When an O atom (bonded to 2 Ga and 1 Zn; 2.66 Å from the defect) at interstitial H (charge +1; as a hydroxyl; nearest metals Ga at 2.4 Å, Zn at 2.4 Å, Zn at 2.4 Å, Zn at 2.7 Å and Zn at 2.9 Å) in amorphous GaZnO_x (Ga/Zn = 1/2) is calculated with r²SCAN (remark: not checked against measurements; a learned potential made the glass; includes a lasting rearrangement of the glass; without the cell's charged background, about 0.2 eV higher per unit of positive charge; with the core hole its sign may differ), the initial-state contribution to the O 1s binding energy shift from the average over O atoms in the defect-free film is -0.01 eV and the initial-state O 1s core-level binding energy shift relative to the same atom in the defect-free structure is 0.30 eV.
When an isolated Al atom dissolved in borosilicate glass (B/Si = 4/15) (charge +3, mean over cells' lowest sites) is calculated with r²SCAN (remark: the glass is a bond-switching model), the Bader effective charge of Al, positive for electron loss is 2.60 e and the total magnetization is 0 μ_B.
When the reaction MoH(Cp)* → Mo(Cp)* + H* on Mo/N-terminated β-Mo2N(001) is calculated with harmonic transition-state theory on optB88-vdW//rev-vdW-DF2 (remark: the same calculation in rev-vdW-DF2 missed its lab check on barriers), the base-10 logarithm of the forward reaction rate constant in s⁻¹ at 200 °C is 8.3, the base-10 logarithm of the forward reaction rate constant in s⁻¹ at 300 °C is 9.3, the base-10 logarithm of the forward reaction rate constant in s⁻¹ at 400 °C is 10.0 and the log10 of the reverse rate constant in s⁻¹ at 300 °C, per site at unit coverages is 10.9.
We ran rev-vdW-DF2//r2SCAN+rVV10 on the etch step (*Si)2SiF2 + F2(g) → (*Si)SiF3 + *SiF (F2 breaking the Si-Si back bond; once the site has reacted with 1 F2) on Si(111), with one F on each top Si atom (1.15 nm² cell) (remark: not checked against measurements; a ligand bridges two atoms, which the equation doesn't show; an adsorbed atom starts beneath the surface; other bonds change too) and found that its reaction energy referenced to the separated reactants is -6.02 eV.
When the gas-phase protolysis TaF5 + (CH3)2NNH2 → Ta(CH3N(CH3)NH)F4 + HF is calculated with transition-state theory with Eckart tunneling on r2SCAN-D4//ωB97X-D3(BJ) (remark: the same calculation in ωB97M-V missed its lab check on rates; the pair may be trapped as a complex), the common logarithm of the high-pressure limiting rate coefficient in cm³ molecule⁻¹ s⁻¹ at 100 °C is -14.7, the common logarithm of the high-pressure limiting rate coefficient in cm³ molecule⁻¹ s⁻¹ at 200 °C is -14.8, the common logarithm of the high-pressure limiting rate coefficient in cm³ molecule⁻¹ s⁻¹ at 300 °C is -14.8 and the common logarithm of the high-pressure limiting rate coefficient in cm³ molecule⁻¹ s⁻¹ at 400 °C is -14.8.
We ran HSE on an adatom of O on free-standing monolayer WSe2 (2H) under 2% biaxial compression (remark: the same atoms are lower as another defect; not checked against measurements) and found that its defect formation energy in the neutral charge state, with the chemical potential set by O₂ gas is 0.71 eV.
We ran r²SCAN on a Zn atom (bonded to 3 O; to 4 O without the defect; 2.34 Å from the defect) at an O vacancy (charge 0; the missing O was bonded to 1 Ga and 3 Zn; nearest metals Zn at 1.5 Å, Ga at 1.5 Å, Zn at 2.0 Å, Zn at 2.3 Å and Zn at 3.4 Å) in amorphous multicomponent oxide with In, Ga and Zn cations in a mole ratio of 1:3:6 (remark: such values missed their lab check; a learned potential made the glass) and found that its nuclear quadrupole coupling constant C_Q of ⁶⁷Zn is 54.1 MHz and its asymmetry parameter of the nuclear quadrupole interaction is 0.28.
When a Cᵢ center in hexagonal La₂O₃ (P-3m1, #164) is calculated with r2SCAN with HSE06 band edges (remark: a lower state may be missing; a further charge may be stable), the highest stable charge state is 4 e and the lowest value of q among the stable charge states is -2 e.
We ran transition-state theory on ωB97M-V//r2SCAN+rVV10 on MoO2Cl2 adsorbed on a full inhibitor layer of trimethoxy(phenyl)silane (bound by SiPh(OMe)3 + H* → SiC8H11O2* + CH4O; 2.1 per nm²) on OH-terminated amorphous SiO₂ (4.1 OH nm⁻²) (1.45 nm² cell, gas at 10 Pa) (remark: not checked against measurements; one patch of a glass that a learned potential made; the slab has a lower form; with estimated vibrations) and found that its log10(θ) at adsorption-desorption equilibrium for the intact molecule, 400 °C, reactions ignored is -7.9.
We ran r²SCAN on an In atom (bonded to 6 O; 3.55 Å from the defect) at an O vacancy holding two H (charge 0; as two H on metals; the missing O was bonded to 1 In, 1 Ga and 1 Zn; nearest metals Ga at 2.0 Å, Zn at 2.2 Å, In at 2.2 Å, Ga at 3.0 Å and Zn at 3.7 Å) in amorphous InGaZnO₄ with a low mass density of 4.75 g cm⁻³ (remark: not checked against measurements; a learned potential made the glass; with the core hole its sign may differ) and found that its initial-state contribution to the In 1s binding energy shift from the average over In atoms in the defect-free film is -0.08 eV and its initial-state In 1s core-level binding energy shift relative to the same atom in the defect-free structure is -0.01 eV.
We ran harmonic transition-state theory on RPBE//rev-vdW-DF2 on the surface reaction NH₃(ads) + Cl(ads) → NH₂(ads) + HCl(ads) on Rh(211) (remark: only an estimate, as no saddle converged; a reactant or product has no intact minimum) and found that its log10 k_fwd (s⁻¹ per site, unit coverages) at 200 °C is -8.0, its log10 k_fwd (s⁻¹ per site, unit coverages) at 300 °C is -4.5 and its log10 k_fwd (s⁻¹ per site, unit coverages) at 400 °C is -2.1.
We ran PBEsol ΔSCF on r2SCAN+rVV10 geometries on a surface Al atom (bonded to 6 Ni and 4 Al, and to C of the adsorbate; 0.1 Å below the adsorbate-free surface's top heavy atom; one of 2 alike) beside intact adsorbed C2H2 on bare NiAl (110) substrate (coverage 1.08 per nm²) (remark: its lab check passed, but had no case like this; its calibration, in a metal, may not carry over) and found that its Fermi-referenced Al 2p3/2 XPS binding energy calibrated to a single measured peak is 72.39 eV.
When CO(ads) → C(ads) + O(ads) on Ir(111) is calculated with rev-vdW-DF2 (remark: not checked against measurements), the energy of reaction with all species adsorbed separately is 1.25 eV.
We ran rev-vdW-DF2 on the reaction Ti(N(CH3)2)2* → Ti(N(CH3)2)* + N(CH3)2* on N/Ti-terminated TiN(100) (remark: this method missed its lab check) and found that its activation barrier relative to the adsorbed reactant is 2.10 eV.
When gaseous CClBr2I (name: dibromochloroiodomethane) is calculated with PBE0-D3(BJ)//ωB97X-D3(BJ) (remark: not checked against measurements; the ion is at best metastable), the IP_ad (cation rearranges during geometry optimization) is 9.35 eV.
We ran r²SCAN on rocksalt HfC (r2SCAN structure) and found that its average Fermi velocity is 7.70 ×10⁵ m/s.
We ran r²SCAN on SrZnSi (P63/mmc) (r2SCAN structure) and found that its average Fermi velocity is 4.61 ×10⁵ m/s.
We ran TASK on r2SCAN geometries on InP (F-43m) with C on 3.7% of the In sites (7.3×10²⁰ cm⁻³) (periodic array of neutral dopants, at the undoped r2SCAN+rVV10 lattice, site symmetry 3m, no spin-orbit coupling) (remark: not checked against measurements; another form is close in energy, and other methods may prefer it) and found that its total spin moment per impurity is 1 μ_B, its C magnetic moment is 0.36 μ_B and its spin magnetic moment on the atoms coordinating C is 0.00 μ_B.
When HfCl4 adsorbed on a full inhibitor layer of bis(dimethylamino)dimethylsilane (bound by SiMe2(NMe2)2 + H* → SiC4H12N* + C2H7N; 2.0 per nm²) on β-Si₃N₄(0001) surface terminated with 6.0 OH nm⁻² and 6.0 NH nm⁻² (1.50 nm² cell) is calculated with r2SCAN+rVV10 (remark: not checked against measurements; the slab has a lower form), the E_ads of the molecule (negative = bound) is -0.83 eV.
We ran r2SCAN on HSE06 geometries on a vacancy of Al in θ-Al2O3 (C2/m) (charge 0, spin 3/2, on the Al site with 4 O at a mean 1.77 Å, about C2 symmetry, nucleus: Al with 6 O at 1.82 to 1.95 Å, part of the defect, 3.58 Å from the atom with the most spin) (remark: the ground state is unsure; the isotropic part lacks core polarization) and found that its isotropic component of the aluminum-27 hyperfine interaction is -7.35 MHz and its ²⁷Al dipolar hyperfine coupling b (A_∥ = a_iso + 2b) is 0.30 MHz.
When a single ruthenium adatom on Mo(110) whose surface layer is a quarter Ga is calculated with transition-state theory on PBEsol with r2SCAN+rVV10's prefactor (remark: not checked against measurements; the added element's arrangement is assumed), the single-path hopping rate in the most favourable direction at 25 °C is 9.7e-06 s⁻¹, the single-path hopping rate in the most favourable direction at 100 °C is 0.028 s⁻¹, the single-path hopping rate in the most favourable direction at 250 °C is 240 s⁻¹ and the single-path hopping rate in the most favourable direction at 400 °C is 37000 s⁻¹.
We ran RPBE on a single ruthenium adatom on a pseudomorphic nickel monolayer on ruthenium (0001) (remark: not checked against measurements; the adatom is metastable, as it's lower once it enters or rearranges the surface; it may sink or react before it hops; it's partly embedded in the top layer; the added element's arrangement is assumed) and found that its minimum activation energy for surface diffusion by hopping is 0.284 eV and its E_a for exchange with a surface atom is 0.138 eV.
We ran RPBE//r2SCAN+rVV10 on the reaction GaCH3(g) → GaCH3* (adsorption of a growth species) on clean GaN(0001)-(2×2) with Ga adatoms (1.05 nm² cell) (remark: not checked against measurements) and found that its ΔE_ads (negative when energetically favorable) is -1.88 eV.
We ran r2SCAN ΔSCF on r2SCAN+rVV10 geometries on a C atom (in C3H7O2; bonded to 2 H and 2 C) of reacted EtCOOH (turned into C3H7O2 (with H from the slab, on Si)) on H-terminated Si₀.₅Ge₀.₅(100)-(2×1) (one H per dimer atom) (coverage 0.82 per nm²) (remark: one random arrangement of the alloy; other products may be lower) and found that its C 1s core-electron binding energy (CEBE) from the adsorbate-free substrate's vacuum level on a scale anchored to one measured line is 289.88 eV.